Calculated properties

When AlSi3C3N (space group P3m1, no. 156) (temperature: 300) is calculated with HSE06, the κL along c at 300 K (HSE06, phonon BTE) is 232.69 W m-1 K-1.
When ordered Mg2Ge0.5Si0.5 (space group Cmmm, no. 65) is calculated with r2SCAN, with independent particles, the film k at 365 nm is 3.65 and the 365 nm refractive index (RI) of the film is 2.87.